First-principles data

Within PET-MAD-S 1.6+D3(BJ) (machine-learned potential), ScSiSe<sub>3</sub> (R-3) is found to have a K<sub>0</sub> of 32 GPa.
Within GGA-PBEsol, Ni<sub>5</sub>B<sub>2</sub> (Cmmm) is found to have a K<sub>0</sub> of 240 GPa.
NbWMn4 (P-3m1) was studied in MACE-MPA-0 (machine-learned potential), where its K<sub>0</sub> equals 210 GPa.
W<sub>2</sub>NiAl<sub>3</sub> (R-3m) was studied in SevenNet-0 (machine-learned potential), where its K<sub>0</sub> equals 193 GPa.
Within HSEsol, NiCu<sub>2</sub>Al<sub>4</sub> (Cmmm) is found to have a K<sub>0</sub> of 132 GPa.
Mo<sub>3</sub>Ir<sub>4</sub>Co (Cmm2) was studied in MACE-MPA-0 (machine-learned potential), where its K<sub>0</sub> equals 275 GPa.
BeMg<sub>3</sub>S<sub>2</sub>Te<sub>2</sub> (R3m) was studied in r²SCAN, where its K<sub>0</sub> equals 51 GPa.
Ru2Ir3Co (Amm2) was studied in SevenNet-0 (machine-learned potential), where its K<sub>0</sub> equals 303 GPa.
Within SevenNet-0 (machine-learned potential), Zr3C (P6322) is found to have a K<sub>0</sub> of 109 GPa.
Zr<sub>4</sub>Ti<sub>2</sub>WBi (Amm2) was studied in MACE-MPA-0 (machine-learned potential), where its K<sub>0</sub> equals 106 GPa.
NbCuNi (Pma2) was studied in GGA-PBEsol, where its K<sub>0</sub> equals 206 GPa.
Within r²SCAN, Al2SbBi (P-4m2) is found to have a K<sub>0</sub> of 50 GPa.